DFT results

GaN (F-43m), Mn on Ga's site at the intrinsic stacking fault on (111), charge -1 / PBEsol on r2SCAN geometries (remark: not checked against measurements) / dopant segregation energy at the site closest to the fault plane, taken from the side of the polar fault with the lower dopant energy, negative values meaning segregation is favored: 0.155 eV / dopant segregation energy at the most favorable site near the fault, taken from the side of the polar fault with the lower dopant energy, negative values meaning segregation is favored: 0.001 eV
SiC (P63mc), interstitial Na at the stacking fault (4,1) on (0001), 4H polytype, Zhdanov numbers counted towards the Si face, charge +1 / HSE06 on r2SCAN geometries (VASP) (remark: not checked against measurements; uncertain by about 0.005 eV from the potential step across the fault) / ΔE_seg (most stable site in or adjacent to the polar fault vs. the side where the guest is lower in energy, < 0 if bound): 0.121 eV
substitutional Hf at the Si site 0.6 Å below the Co/Si-terminated CoSi(100) surface / BEEF-vdW on rescaled rev-vdW-DF2 geometries (remark: the same calculation in rev-vdW-DF2 missed its lab check on pure metals) / seg. energy (ref. like site at depth 4.4 Å, negative favors this site): -0.80 eV
Cu (Fm-3m), Li on Cu's site at the intrinsic stacking fault on (111) / RPBE on r2SCAN geometries (remark: not checked against measurements) / segregation energy at the site closest to the fault plane (negative = bound): -0.017 eV
Ru (#194), Re substituting for Ru at the I2 intrinsic stacking fault on (0001) / PBEsol on r2SCAN geometries (remark: not checked against measurements; the reference site may not be converged) / segregation energy at the site closest to the fault plane (negative = bound): 0.017 eV / E_seg at the most stable site near the fault, negative for binding: -0.018 eV
Rh (Fm-3m), Be on Rh's site at the coherent twin boundary on (111) / r2SCAN (remark: not checked against measurements) / segregation energy at the site closest to the fault plane (negative = bound): -0.092 eV
C (#227), B solute atom at an C lattice site, coherent TB on (111),, 0 charge state, its own carrier present, heavy-doping regime / PBEsol on r2SCAN geometries (remark: not checked against measurements) / segregation energy at the site closest to the fault plane (negative = bound): -0.110 eV
Ge (#227), Si solute atom at an Ge lattice site, coherent TB on (111),, charge state 0 / r2SCAN (VASP) (remark: not checked against measurements) / segregation energy at the site closest to the fault plane (negative = bound): 0.010 eV / E_seg at the most stable site near the fault, negative for binding: -0.006 eV